## O-O dimer formed by self-trapped holes (peroxide, defect charge +2) in a-InGaZnO4, charge +2, as a peroxide ion, with O bonded to Ga at 1.99 Å, In at 2.40 Å, and O bonded to Ga at 1.92 Å, Zn at 2.12 Å, Zn at 2.41 Å
r2SCAN meta-GGA results
remark: a learned potential made the glass; the holes would rather be in the valence band
d_O–O: 1.505 angstrom
highest harmonic vibrational frequency of the defect atoms (host fixed): 837 cm-1
⟨q_Bader⟩ of those O atoms: -0.71 e